orthorhombic lithium selenide (Li2Se) in Immm, no. 71, neutral selenium vacancy defect (Vac_Se), under +0.5% of biaxial strain in the (110) plane, 24-atom cell / PBE / mean outward NN displacement Δr around the defect: -0.010 Å / maximum atomic displacement in the host lattice: 0.016 Å
rhombohedral In3AlO6 in R3, no. 146, neutral aluminum vacancy defect (Vac_Al), 40-atom cell / PBE / mean outward NN displacement Δr around the defect: 0.234 Å / maximum atomic displacement in the host lattice: 0.269 Å
orthorhombic Ge3Si7 in Imm2, no. 44, neutral germanium antisite on the silicon site (Ge_Si) (site 4 of 4), 30-atom cell / PBEsol / mean outward NN displacement Δr around the defect: 0.040 Å / maximum atomic displacement in the host lattice: 0.041 Å
hexagonal TaNb3N4 in P-6m2, no. 187, neutral niobium vacancy defect (Vac_Nb) (site 2 of 2), 32-atom cell / r2SCAN / mean outward NN displacement Δr around the defect: 0.046 Å / maximum atomic displacement in the host lattice: 0.067 Å
rhombohedral RhPt in R-3m, no. 166, neutral rhodium antisite on the platinum site (Rh_Pt), 32-atom cell / PBEsol / mean outward NN displacement Δr around the defect: -0.018 Å / maximum atomic displacement in the host lattice: 0.019 Å
B2 cobalt aluminide, neutral cobalt antisite on the aluminum site (Co_Al), 32-atom cell / PBE / mean outward NN displacement Δr around the defect: -0.005 Å / maximum atomic displacement in the host lattice: 0.026 Å
tetragonal NaScHgCd in P4mm, no. 99, neutral scandium antisite on the cadmium site (Sc_Cd), 32-atom cell / PBEsol / mean outward NN displacement Δr around the defect: 0.024 Å / maximum atomic displacement in the host lattice: 0.320 Å
trigonal HfZrN2 in P-3m1, no. 164, neutral hafnium vacancy defect (Vac_Hf) (site 2 of 2), 36-atom cell / PBEsol / mean outward NN displacement Δr around the defect: 0.080 Å / maximum atomic displacement in the host lattice: 0.082 Å
marcasite-type ruthenium diantimonide, neutral ruthenium vacancy defect (Vac_Ru), 24-atom cell / PBE / mean outward NN displacement Δr around the defect: -0.050 Å / maximum atomic displacement in the host lattice: 0.117 Å
zinc-blende indium arsenide in F-43m, no. 216, neutral arsenic vacancy defect (Vac_As), 32-atom cell / PBE / mean outward NN displacement Δr around the defect: -0.233 Å / maximum atomic displacement in the host lattice: 0.233 Å
monoclinic SiGe3S8 in C2, no. 5, neutral sulfur vacancy defect (Vac_S) (site 2 of 4), 24-atom cell / PBE / mean outward NN displacement Δr around the defect: -0.385 Å / maximum atomic displacement in the host lattice: 0.542 Å
cubic perovskite SrCrO3 in Pm-3m, neutral Cr vacancy, 40-atom cell / PBE / mean outward NN displacement Δr around the defect: 0.229 Å / maximum atomic displacement in the host lattice: 0.314 Å
TaNbAsP in Imm2, neutral As-on-Ta antisite, 36-atom cell / PBEsol / mean outward NN displacement Δr around the defect: 0.035 Å / maximum atomic displacement in the host lattice: 0.101 Å
In2Ga3AlN6 in P3m1, neutral Ga vacancy (site 1 of 3), 36-atom cell / r2SCAN / mean outward NN displacement Δr around the defect: 0.258 Å / maximum atomic displacement in the host lattice: 0.355 Å
orthorhombic zirconia (ZrO2) in Pnma, no. 62, neutral oxygen vacancy defect (Vac_O) (2-fold site), 24-atom cell / PBEsol / mean outward NN displacement Δr around the defect: -0.086 Å / maximum atomic displacement in the host lattice: 0.184 Å
ZrPtSi in Pnma, neutral Pt-on-Zr antisite, 24-atom cell / r2SCAN / mean outward NN displacement Δr around the defect: -0.013 Å / maximum atomic displacement in the host lattice: 0.078 Å
monoclinic Ga2AlInAs2BiSb in Pm, no. 6, neutral antimony vacancy defect (Vac_Sb), 32-atom cell / PBEsol / mean outward NN displacement Δr around the defect: -0.251 Å / maximum atomic displacement in the host lattice: 1.428 Å
tetragonal HfZrSi2O8 in I-4m2, no. 119, neutral silicon vacancy defect (Vac_Si) (site 2 of 2), 36-atom cell / PBEsol / mean outward NN displacement Δr around the defect: 0.042 Å / maximum atomic displacement in the host lattice: 0.082 Å
Al5P2As3 in R3m, neutral P vacancy (site 1 of 2), 40-atom cell / r2SCAN / mean outward NN displacement Δr around the defect: -0.145 Å / maximum atomic displacement in the host lattice: 0.479 Å
In2Bi in P63/mmc, neutral In vacancy (11-fold site), 36-atom cell / LDA / mean outward NN displacement Δr around the defect: -0.068 Å / maximum atomic displacement in the host lattice: 0.141 Å
Al2O3 in Pbcn, neutral Al vacancy, 40-atom cell / PBE / mean outward NN displacement Δr around the defect: 0.173 Å / maximum atomic displacement in the host lattice: 0.229 Å
trigonal SnGeSi in P3m1, no. 156, neutral germanium antisite on the silicon site (Ge_Si) (next to 3 Ge and 1 Sn), 24-atom cell / r2SCAN / mean outward NN displacement Δr around the defect: 0.035 Å / maximum atomic displacement in the host lattice: 0.039 Å
monoclinic Si3CGe2 in Cm, no. 8, neutral silicon vacancy defect (Vac_Si) (next to 2 C), 30-atom cell / PBEsol (remark: doubtful: the result may have an error that comes from the set-up or the analysis) / mean outward NN displacement Δr around the defect: 0.551 Å
trigonal GaAlN2 in P3m1, no. 156, neutral aluminum antisite on the gallium site (Al_Ga) (site 1 of 2), 32-atom cell / PBE / mean outward NN displacement Δr around the defect: -0.049 Å / maximum atomic displacement in the host lattice: 0.062 Å
triclinic InAl4Sb5 in P1, no. 1, neutral aluminum vacancy defect (Vac_Al) (site 4 of 4), 30-atom cell / PBEsol / mean outward NN displacement Δr around the defect: -0.504 Å / maximum atomic displacement in the host lattice: 2.030 Å
hexagonal VNbC2 in P-6m2, no. 187, neutral niobium vacancy defect (Va_Nb), 36-atom cell / PBEsol / mean outward NN displacement Δr around the defect: 0.129 Å / maximum atomic displacement in the host lattice: 0.256 Å
Al6As3SbP2 in Cm, neutral Sb-on-Al antisite (site 2 of 4), 36-atom cell / PBEsol / mean outward NN displacement Δr around the defect: 0.178 Å / maximum atomic displacement in the host lattice: 0.350 Å
zinc-blende cadmium telluride in F-43m, no. 216, neutral cadmium antisite on the tellurium site (Cd_Te), 32-atom cell / PBE / mean outward NN displacement Δr around the defect: 0.060 Å / maximum atomic displacement in the host lattice: 0.060 Å
ZrTaC2 in Pmm2, neutral C vacancy (site 3 of 6), 24-atom cell / PBEsol / mean outward NN displacement Δr around the defect: 0.090 Å / maximum atomic displacement in the host lattice: 0.112 Å
Cs2HF in R-3m, neutral H vacancy, 28-atom cell / PBEsol / mean outward NN displacement Δr around the defect: 0.103 Å / maximum atomic displacement in the host lattice: 0.103 Å
orthorhombic SnSiO4 in Cmmm, no. 65, neutral silicon antisite on the tin site (Si_Sn), 24-atom cell / PBEsol / mean outward NN displacement Δr around the defect: -0.165 Å / maximum atomic displacement in the host lattice: 0.229 Å
orthorhombic InGaAl2N4 in P222_1, no. 17, neutral aluminum vacancy defect (Vac_Al) (site 2 of 2), 32-atom cell / PBE / mean outward NN displacement Δr around the defect: 0.231 Å / maximum atomic displacement in the host lattice: 0.237 Å